Computed values

amorphous Al2O3 surface with an OH density of 7.2 nm⁻², reaction [C4H9O3P]H* + Mo(NtBu)2(NMe2)2 → [C4H9O3P]Mo(NtBu)2(NMe2)* + HNMe2 (Mo(NtBu)2(NMe2)2 = bis(tert-butylimido)bis(dimethylamido)molybdenum) at a full inhibitor layer of butylphosphonic acid (bound by BuPO3H2 + OH* → PC4H10O3* + H2O; 5.4 per nm²), 1.11 nm² cell, gas at 10 Pa by transition-state theory on rev-vdW-DF2//r2SCAN+rVV10 (remark: not checked against measurements; crowded by its periodic images; one patch of a glass that a learned potential made; the reference layer relaxed to a lower form; the slab has a lower form; with estimated vibrations) -> Arrhenius activation energy referenced to the adsorbed state at 250 °C 1.13 eV, decadic logarithm of the rate coefficient in s⁻¹ for reaction out of the adsorbed state at 250 °C 1.6
amorphous SiO2 surface with an OH density of 4.1 nm⁻², reaction O-H* + APTES → O-Si(OEt)2(C3H8N)* + EtOH (APTES = (3-aminopropyl)triethoxysilane), 1.45 nm² cell, gas at 10 Pa by transition-state theory on optB88-vdW//r2SCAN+rVV10 (remark: r2SCAN+rVV10 missed its lab check on sticking probabilities; a lower path may exist; one patch of a glass that a learned potential made; the slab has a lower form; with estimated vibrations) -> Arrhenius activation energy referenced to the adsorbed state at 250 °C 1.25 eV, decadic logarithm of the rate coefficient in s⁻¹ for reaction out of the adsorbed state at 250 °C 0.8, common logarithm of the rate coefficient for the reverse process (per second) at 250 °C 6.4, log10 of the probability of reaction per gas-surface collision at 250 °C -2.2
Co (0001), bare, reaction Ru(EtCp)2 → C14H17Ru* + H* (by C-H scission; Ru(EtCp)2 = bis(ethylcyclopentadienyl)ruthenium) at a full inhibitor layer of acetic acid (bound by AcOH → C2H3O2* + ½ H2; 6.8 per nm²), 1.47 nm² cell, gas at 10 Pa by transition-state theory on r2SCAN+rVV10 (remark: not checked against measurements; an unconfirmed saddle; the inhibitors move aside, over an unknown barrier; with estimated vibrations) -> Arrhenius activation energy referenced to the adsorbed state at 250 °C 1.84 eV, log10 of the frequency factor for reaction of the adsorbed molecule in s⁻¹ at 250 °C 13.1, decadic logarithm of the rate coefficient in s⁻¹ for reaction out of the adsorbed state at 250 °C -4.6, common logarithm of the rate coefficient for the reverse process (per second) at 250 °C 8.8, log10 of the probability of reaction per gas-surface collision at 250 °C -19.1
non-crystalline Si3N4 with 4.3 surface NH2 and 4.3 surface NH per square nanometer, reaction [C2H2N3]* + Mo(CO)6 → [C2H2N3]Mo(CO)5* + CO at a full inhibitor layer of 1,2,4-triazole (bound by triazole + NH2* → C2H2N3* + NH3; 3.4 per nm²), 1.16 nm² cell, gas at 10 Pa by transition-state theory on r2SCAN+rVV10 (remark: not checked against measurements; its edge-sharing tetrahedra may be unusually reactive; one patch of a glass that a learned potential made; the slab has a lower form; with estimated vibrations) -> Arrhenius activation energy referenced to the adsorbed state at 250 °C 1.28 eV, log10 of the frequency factor for reaction of the adsorbed molecule in s⁻¹ at 250 °C 13.0, decadic logarithm of the rate coefficient in s⁻¹ for reaction out of the adsorbed state at 250 °C 0.7, common logarithm of the rate coefficient for the reverse process (per second) at 250 °C 6.4, log10 of the probability of reaction per gas-surface collision at 250 °C -10.5
Mo (110), bare, reaction MoO2Cl2 → MoO2Cl* + Cl* at a full inhibitor layer of trimethoxy(phenyl)silane (bound by SiPh(OMe)3 → SiC9H13O3* + ½ H2; 1.3 per nm²), 1.54 nm² cell, gas at 10 Pa by transition-state theory on r2SCAN+rVV10 (remark: not checked against measurements; an unconfirmed saddle; with estimated vibrations) -> Arrhenius activation energy referenced to the adsorbed state at 400 °C 0.27 eV, log10 of the frequency factor for reaction of the adsorbed molecule in s⁻¹ at 400 °C 13.2, decadic logarithm of the rate coefficient in s⁻¹ for reaction out of the adsorbed state at 400 °C 11.2, common logarithm of the rate coefficient for the reverse process (per second) at 400 °C 8.0, lg(rf / s⁻¹) per site, reverse reaction excluded, T = 400 °C 4.2
Cu (111), bare, reaction CoCp2 → C10H9Co* + H* (by C-H scission; CoCp2 = bis(cyclopentadienyl)cobalt) at a full inhibitor layer of acetic acid (bound by AcOH → C2H3O2* + ½ H2; 6.7 per nm²), less one molecule per cell,, 1.48 nm² cell, gas at 10 Pa by transition-state theory on optB88-vdW//r2SCAN+rVV10 (remark: not checked against measurements; the inhibitors move aside, over an unknown barrier; with estimated vibrations) -> Arrhenius activation energy referenced to the adsorbed state at 250 °C 2.06 eV, decadic logarithm of the rate coefficient in s⁻¹ for reaction out of the adsorbed state at 250 °C -8.6, common logarithm of the rate coefficient for the reverse process (per second) at 250 °C 8.3, log10 of the probability of reaction per gas-surface collision at 250 °C -16.9
amorphous TiO2 surface with an OH density of 4.1 nm⁻², reaction O-H* + HfCl4 → O-HfCl3* + HCl at a full inhibitor layer of butanethiol (bound by BuSH + OH* → C4H9S* + H2O; 2.7 per nm²), 1.46 nm² cell, gas at 10 Pa by transition-state theory on r2SCAN+rVV10 (remark: not checked against measurements; an unconfirmed saddle; one patch of a glass that a learned potential made; with estimated vibrations) -> Arrhenius activation energy referenced to the adsorbed state at 250 °C 1.06 eV, log10 of the frequency factor for reaction of the adsorbed molecule in s⁻¹ at 250 °C 13.1, decadic logarithm of the rate coefficient in s⁻¹ for reaction out of the adsorbed state at 250 °C 2.9, common logarithm of the rate coefficient for the reverse process (per second) at 250 °C 12.2, log10 of the probability of reaction per gas-surface collision at 250 °C 0.0
Ru (0001), bare, reaction [C2H3O2]* + Ru(PhEt)(Et-chd) → [C2H3O2]Ru(PhEt)* + Et-chd (Ru(PhEt)(Et-chd) = (1-ethyl-1,4-cyclohexadiene)(ethylbenzene)ruthenium) at a full inhibitor layer of acetic acid (bound by AcOH → C2H3O2* + ½ H2; 7.6 per nm²), less one molecule per cell,, 1.57 nm² cell, gas at 10 Pa by transition-state theory on rev-vdW-DF2//r2SCAN+rVV10 (remark: not checked against measurements; from a constrained structure, not a true saddle; with estimated vibrations) -> Arrhenius activation energy referenced to the adsorbed state at 250 °C 2.61 eV, decadic logarithm of the rate coefficient in s⁻¹ for reaction out of the adsorbed state at 250 °C -10.1, log10 of the probability of reaction per gas-surface collision at 250 °C -25.7
native oxide of molybdenum, modeled as amorphous MoO3 with 4.1 OH per nm², reaction C6H6N* + H2O → aniline + OH* at a full inhibitor layer of aniline (bound by aniline + OH* → C6H6N* + H2O; 2.7 per nm²), 1.46 nm² cell, gas at 10 Pa by transition-state theory on rev-vdW-DF2//r2SCAN+rVV10 (remark: r2SCAN+rVV10 missed its lab check on layers' densities and losses; from a constrained structure, not a true saddle; one patch of a glass that a learned potential made; with estimated vibrations) -> Arrhenius activation energy referenced to the adsorbed state at 250 °C 0.60 eV, decadic logarithm of the rate coefficient in s⁻¹ for reaction out of the adsorbed state at 250 °C 9.3, log10 of the probability of reaction per gas-surface collision at 250 °C -3.8
clean TiN(100), reaction [C4H9S]* + Ru(dmbd)(CO)3 → [C4H9S]Ru(dmbd)(CO)2* + CO (Ru(dmbd)(CO)3 = tricarbonyl(2,3-dimethylbutadiene)ruthenium) at a full inhibitor layer of butanethiol (bound by BuSH → C4H9S* + ½ H2; 5.6 per nm²), less one molecule per cell,, 1.78 nm² cell, gas at 10 Pa by transition-state theory on optB88-vdW//r2SCAN+rVV10 (remark: not checked against measurements; from a constrained structure, not a true saddle; its electronic state is in doubt; the reference layer relaxed to a lower form; with estimated vibrations) -> Arrhenius activation energy referenced to the adsorbed state at 250 °C 2.70 eV, decadic logarithm of the rate coefficient in s⁻¹ for reaction out of the adsorbed state at 250 °C -14.9
4H-SiC(0001), with one OH on each top Si atom, reaction O-H* + MoF6 → O-MoF5* + HF, 0.98 nm² cell, gas at 10 Pa by transition-state theory on optB88-vdW//r2SCAN+rVV10 (remark: r2SCAN+rVV10 missed its lab check on sticking probabilities; a higher saddle may lie on the way; an electron probably moves on adsorption; on the hexagonally stacked one of this polytype's two terraces) -> Arrhenius activation energy referenced to the adsorbed state at 250 °C 0.30 eV, decadic logarithm of the rate coefficient in s⁻¹ for reaction out of the adsorbed state at 250 °C 7.0
amorphous HfO2 with 6.7 OH per nm², reaction [C4H10O3Si]H* + HfCp(NMe2)3 → [C4H10O3Si]Hf(C5H5)(NMe2)2* + HNMe2 (HfCp(NMe2)3 = (cyclopentadienyl)tris(dimethylamido)hafnium) at a full inhibitor layer of butyltrihydroxysilane (bound by Si(nBu)(OH)3 + OH* → SiC4H11O3* + H2O; 4.2 per nm²), less one molecule per cell,, 1.19 nm² cell, gas at 10 Pa by transition-state theory on r2SCAN+rVV10 (remark: not checked against measurements; an unconfirmed saddle; one patch of a glass that a learned potential made; the reference layer relaxed to a lower form; with estimated vibrations) -> Arrhenius activation energy referenced to the adsorbed state at 250 °C 0.14 eV, log10 of the frequency factor for reaction of the adsorbed molecule in s⁻¹ at 250 °C 11.0, decadic logarithm of the rate coefficient in s⁻¹ for reaction out of the adsorbed state at 250 °C 9.6, common logarithm of the rate coefficient for the reverse process (per second) at 250 °C 8.4, log10 of the probability of reaction per gas-surface collision at 250 °C -1.6
W (110), bare, reaction Hf(NMe2)4 → C8H23HfN4* + H* (by C-H scission; Hf(NMe2)4 = tetrakis(dimethylamido)hafnium) at a full inhibitor layer of (dimethylamino)trimethylsilane (bound by SiMe3(NMe2) → SiC5H14N* + ½ H2; 2.0 per nm²), 1.48 nm² cell, gas at 10 Pa by transition-state theory on optB88-vdW//r2SCAN+rVV10 (remark: not checked against measurements; an unconfirmed saddle; the inhibitors move aside, over an unknown barrier; with estimated vibrations) -> Arrhenius activation energy referenced to the adsorbed state at 250 °C 0.82 eV, decadic logarithm of the rate coefficient in s⁻¹ for reaction out of the adsorbed state at 250 °C 0.6, common logarithm of the rate coefficient for the reverse process (per second) at 250 °C 7.8, log10 of the probability of reaction per gas-surface collision at 250 °C -11.0
dimerized (100) face of Si0.5Ge0.5 (2×1 reconstruction, every dimer atom singly H-terminated), reaction Ge-H* + SiMe3(NMe2) → Ge-SiMe3* + HNMe2 (SiMe3(NMe2) = (dimethylamino)trimethylsilane), 1.22 nm² cell, gas at 10 Pa by transition-state theory on ωB97M-V//r2SCAN+rVV10 (remark: r2SCAN+rVV10 missed its lab check on sticking probabilities; one random arrangement of the alloy) -> Arrhenius activation energy referenced to the adsorbed state at 250 °C 1.16 eV, decadic logarithm of the rate coefficient in s⁻¹ for reaction out of the adsorbed state at 250 °C -0.1, common logarithm of the rate coefficient for the reverse process (per second) at 250 °C 1.0, log10 of the probability of reaction per gas-surface collision at 250 °C -12.8